H interstitial in amorphous Ga₂O₃, realization no. 8 of the 180-atom cell by DD-PBE0 + transition-state theory with r²SCAN prefactors (remark: a learned potential made the glass; the activation energy is too high, to judge by measurements) -> activation energy for defect diffusion (charge +1, 100–400 °C) 1.14 eV
interstitial H in amorphous Sn-Zn oxide (Sn:Zn = 1:2), 154-atom sample no. 2 by HSE06 + transition-state theory with r²SCAN prefactors (remark: a learned potential made the glass; the activation energy is too high, to judge by measurements on In-Ga-Zn oxides) -> activation energy for defect diffusion (charge +1, 100–400 °C) 1.19 eV, log10 of the diffusion pre-exponential factor D_0 in cm²/s, charge state +1, 100 to 400 °C -0.1
hydrogen interstitial defect in amorphous In-Al-Zn oxide of metal composition In:Al:Zn = 3:1:2, mean over samples by HSE06 (relaxed in HSE06) + transition-state theory with r²SCAN prefactors (remark: a learned potential made the glass; the activation energy is too high, to judge by measurements on In-Ga-Zn oxides) -> activation energy for defect diffusion (charge +1, 100–400 °C) 1.27 eV
H_i in a-InGaSnZnO (In:Ga:Sn:Zn = 2:1:1:2), realization no. 4 of the 145-atom cell by HSE06 (relaxed in HSE06) + transition-state theory with r²SCAN prefactors (remark: a learned potential made the glass; the activation energy is too high, to judge by measurements on In-Ga-Zn oxides) -> activation energy for defect diffusion (charge +1, 100–400 °C) 1.25 eV, log10 of the diffusion pre-exponential factor D_0 in cm²/s, charge state +1, 100 to 400 °C -1.5
hydrogen interstitial defect in amorphous In-Hf-Zn oxide of metal composition In:Hf:Zn = 3:1:2, realization no. 6 of the 145-atom cell by DD-PBE0 + transition-state theory with r²SCAN prefactors (remark: a learned potential made the glass; the activation energy is too high, to judge by measurements on In-Ga-Zn oxides; corrected for the glass's own relaxation) -> activation energy for defect diffusion (charge +1, 100–400 °C) 1.67 eV, log10 of the diffusion pre-exponential factor D_0 in cm²/s, charge state +1, 100 to 400 °C -0.9